crystal	space group	case	functional	result	experimental value
Sr<sub>3</sub>Cd<sub>6</sub>Sb<sub>4</sub>P<sub>2</sub>	C2/m, monoclinic	-	r2SCAN+rVV10	magnetic moment 0.00 μB/atom	-
W<sub>4</sub>Al	I4/m, tetragonal	-	time-dependent LDA	TDDFT principal electron energy-loss peak position 23.6 eV	-
Na<sub>3</sub>CuI<sub>4</sub>	I-43m, cubic	no spin	r2SCAN+rVV10	calculated density 4.41 g/cm3; crystal binding energy relative to isolated atoms 2.72 eV atom⁻¹	-
L12 MgAg<sub>3</sub>	Pm-3m, cubic	-	r2SCAN meta-GGA	formation energy -0.12 eV atom⁻¹	-
Lu<sub>2</sub>RuIn	P4/mmm, tetragonal	-	DFT (PBEsol)	ω<sub>ln</sub> 11.1 meV; product λ⟨ω²⟩ of EPC constant and mean square phonon frequency 39 meV²	-
TeIBr	Pnma, orthorhombic	-	optB86b-vdW	formation energy -0.16 eV atom⁻¹	-
Lu<sub>2</sub>(O<sub>2</sub>)F<sub>4</sub>	P-1, triclinic	-	r2SCAN meta-GGA	optical dielectric constant 2.62; min. optical phonon freq. (Γ point) 52 cm^-1; top of the phonon spectrum at Γ with the LO–TO correction applied 863 cm^-1	-
NaOH·H<sub>2</sub>O	Cc, monoclinic	-	PBE0	calculated minimum direct band gap 6.45 eV; calculated density 1.60 g/cm3	NaOH(H2O) (Pbca): density = 1710 kg/m³
TiH<sub>3</sub>	Pm-3n, cubic	-	a learned potential, harmonic, on a structure that the potential relaxed and DFT didn't	MLIP-predicted lowest ω<sub>opt</sub>(Γ) (< 0 if imaginary) 261 cm^-1; maximum phonon frequency at Γ from a machine-learned interatomic potential (no NAC) 1426 cm^-1; phonon ω<sub>min</sub> over cell-doubling q (ML potential, < 0 if imaginary) -136 cm^-1; most negative phonon frequency (MLIP, 0 if no imaginary modes) -136 cm^-1; highest phonon wavenumber calculated with a machine-learning force field 1426 cm^-1	-
Na<sub>2</sub>MgCdP<sub>2</sub>	Ibam, orthorhombic	-	r2SCAN+rVV10	mean atomic volume 21.3 Å^3/atom	-
LiBiSe<sub>2</sub>	Fd-3m, cubic	-	G0W0 with spin-orbit coupling	calculated bandgap energy 1.57 eV	-
LaMoN3	R3c	temperature: 300, grain: 50	r2SCAN meta-GGA	four-phonon (4ph) share of scattering among the phonons responsible for heat transport at 300 K from the Peierls–Boltzmann equation in r2SCAN 5 %; mean free path above which phonons carry half of the heat at 300 K (Boltzmann transport, r²SCAN) 18.3 nm; fraction of bulk lattice thermal conductivity retained at a grain size of 50 nm at 300 K (r2SCAN) 68 %	-
Zn2PtTe2I4	P-3m1	-	r2SCAN meta-GGA	maximum eigenvalue of the hole effective-mass tensor 7.28 m₀; VB1–VB2 splitting at the VBM 0.52 eV; closest approach in energy of the next band to the lowest conduction band in the vicinity of the CBM 0.16 eV; minimum splitting between the top two valence bands near the VBM 0.15 eV; ⟨m<sub>h</sub>*⟩ parallel to the layers (r²SCAN) 0.76 m₀	-
HgZnI<sub>4</sub>	P-4m2, tetragonal	-	r2SCAN meta-GGA	maximum eigenvalue of the hole effective-mass tensor 2.08 m₀; VB1–VB2 splitting at the VBM 0.00 eV; closest approach in energy of the next band to the lowest conduction band in the vicinity of the CBM 1.20 eV; minimum splitting between the top two valence bands near the VBM 0.00 eV; magnitude of the exchange splitting of the conduction band edge 0.00 eV; splitting between the spin-up and spin-down valence band maxima 0.00 eV	-
Li<sub>6</sub>Ba<sub>2</sub>Au	P4mm, tetragonal	-	r2SCAN+rVV10	highest Γ-point phonon frequency without LO–TO splitting 354 cm^-1; frequency of the lowest-lying optical mode 26 cm^-1; frequency ω for in-phase motion of barium and its periodic copies 53 cm^-1	-
NaZr<sub>2</sub>N<sub>3</sub>	Immm, orthorhombic	-	PBEsol, of the electrons alone, at long wavelengths	real part of the refractive index 3.193; optical birefringence 0.460	-